Simulation summary

Compound; Symmetry; Case; Theory; Remark; Result
Nb5N6; P63/mcm; interstitial Ne; r²SCAN; -; "binding energy (BE) of one additional Ne atom -2.44 eV; volume change on inserting one Ne atom 5.8 Å^3; change in the cell's net magnetic moment due to a single neon interstitial 0.00 μB"
Be2F8PbTl2; R-3m, rhombohedral; (0001) face; r2SCAN+rVV10; the crystal distorts in a learned potential; "χ (semilocal DFT) 1.59 eV; ionisation potential from a semi-local functional 6.59 eV"
LiMo2O4; Imma, orthorhombic; -; r2SCAN+U; -; "Gibbs free energy of OH adsorption -1.36 eV; OER overpotential 1.90 V; free energy change from *OH to *O 0.29 eV"
Ag3TeSe4; Cmmm; -; r2SCAN+rVV10; -; average volume per atom 22 A^3/atom
Ag16Cu8RuO4(PO4)7; P1; -; r²SCAN; the magnetic order is undecided; "maximum on-site magnetic moment 0.40 μB; spontaneous magnetization 0.01 T; energy of the lowest non-ferromagnetic order relative to the ferromagnetic state 0.0 meV per magnetic atom"
CuPtSbS2; Cmc21; neutral S vacancy; r²SCAN; -; vacancy-induced Δμ_tot 0.00 μB
AgNbO3; C2/m, monoclinic; -; r2SCAN+rVV10; -; net magnetization 0.0 μ_B/atom
A15 Mo3Sn; -; (210) face; r2SCAN+rVV10; -; surface energy 2.7 J m-2